Crystal	Case	Theory	Remark	Result
gas-phase reaction cyclo[CH2CH2CH2CH2CH2] → cyclo[CH2CH2CH2CHCH] + H2	-	transition-state theory on ωB97M-V//PBE0-D3(BJ) with Lindemann falloff	this method missed its lab check on main-group rates	log10(k/s⁻¹) at 300 °C and 100 Pa N2 -29.8
gas-phase dissociative ionization e⁻ + C2F5CH=CH2 → C2F5⁺ + C2H3 + 2 e⁻	parent molecule: 3,3,4,4,4-pentafluoro-1-butene	ωB97M-V//ωB97X-D3(BJ)	-	thermodynamic energy threshold E_thr at 0 K 13.71 eV